Within DFT (PBEsol), interstitial O at the 60° dislocation with Burgers vector b = 1/2⟨110⟩ in cubic Au [Fm-3m, #225] (b = 1/2⟨110⟩, ξ ∥ ⟨110⟩, (111) glide plane, defect repeated periodically every 8.7 Å along the line) is found to have a nearest-neighbor distance of O at the dislocation core of 2.17 angstrom, a net charge of O at the dislocation core from Löwdin population analysis of -0.90 e, a distance r from the core center, most stable site of 2.9 angstrom and a percentage excess in Voronoi volume at its preferred site in the pristine core of 2.9 %. O on As's site at the As core of the Lomer edge dislocation in GaAs [F-43m] (Burgers vector 1/2⟨110⟩, line along ⟨110⟩, glide plane (001), core structure: 5/7 ring, one defect per 16.0 Å of line) was studied in DFT (r2SCAN) (remark: the crystal between the cell's cores is strongly sheared), where its O nearest-neighbour distance at the dislocation core (q = +1) equals 2.02 angstrom, its Löwdin charge on O at the dislocation core in charge state +1 equals -0.64 e, its separation between the most favourable binding site and the centre of the dislocation core in charge state +1 equals 4.2 angstrom and its excess Voronoi cell volume in the defect-free core at its preferred segregation site (charge state +1) equals -10.4 %. Within DFT (r2SCAN), O interstitial at a perfect basal screw dislocation in hexagonal GaN [P63mc, #186] (Burgers vector 1/3⟨11-20⟩, line along ⟨11-20⟩, core structure: shuffle set, in the middle of a six-membered ring, one defect per 12.7 Å of line) is found to have a shortest interatomic distance from O in the bulk crystal (charge state 0) of 1.46 angstrom, a net charge on the oxygen atom from Löwdin population analysis, for the bulk defect with total charge 0 of -0.47 e and a relaxation volume Ω_rel in the bulk for charge state 0 of 10.5 Å³. Oxygen on the carbon site at the undissociated 60° dislocation in cubic C [Fd-3m, #227] (Burgers vector 1/2⟨110⟩, line along ⟨110⟩, glide plane (111), core structure: glide set, with a 5/7 ring and its core atoms paired along the line, one defect per 10.1 Å of line) was studied in DFT (r2SCAN), where its O nearest-neighbour distance at the dislocation core (q = 0) equals 1.37 angstrom, its Löwdin charge on O at the dislocation core in charge state 0 equals -0.29 e, its separation between the most favourable binding site and the centre of the dislocation core in charge state 0 equals 1.3 angstrom and its excess Voronoi cell volume in the defect-free core at its preferred segregation site (charge state 0) equals 7.3 %.